Calculated properties

monoclinic SbTe3 (space group C2/m, No. 12)
functional: r2SCAN+rVV10
Te 5p electron count per atom (filled states): 4.0
occupied Te 5p band center relative to the Fermi level: -3.32 eV

cubic CsRb2Bi (space group Fm-3m, No. 225)
functional: r2SCAN+rVV10
conduction-band effective mass: 0.14 m_0

monoclinic La8CoIn2 (space group C2/m, No. 12)
functional: DFT (r2SCAN)
unsigned quadrupole coupling constant (QCC) of In: 99.5 MHz
highest In NQR frequency: 15.4 MHz

tetragonal LaNiPtSb2 (space group P4/nmm, No. 129)
functional: DFT (r2SCAN)
unsigned quadrupole coupling constant (QCC) of Ni: 0.800 MHz
highest Ni NQR frequency: 0.400 MHz

Rb2TlInCl6 (space group P21/c)
functional: r2SCAN+rVV10
nearest-neighbour In–Cl distance: 2.52 Å
nearest-neighbour Tl–Cl distance: 3.06 Å
nearest-neighbour Rb–Cl distance: 3.25 Å

monoclinic BaSc2Si3O10 (space group P21/m, No. 11)
functional: hybrid DFT (HSE06)
calculated minimum direct band gap: 6.88 eV
calculated band gap in the presence of spin-orbit coupling: 6.84 eV

Li3BN2 (space group I41/amd)
functional: r2SCAN shifted to the HSE06 gap
n(0): 1.91
electronic part of the relative permittivity (εel): 3.66
refractive index at a wavelength of 589 nm: 1.96
long-wavelength Δn: 0.109
birefringence Δn at 589 nm: 0.116
Abbe number Vd: 29

orthorhombic NiGeSe (space group Pca21, No. 29)
functional: DFT (r2SCAN)
Ni 3d PDOS at EF (states/eV/Ni atom): 0.049
Ge 4s PDOS at EF (states/eV/Ge atom): 0.007
Ge 4p PDOS at EF (states/eV/Ge atom): 0.029
Se 4p PDOS at EF (states/eV/Se atom): 0.053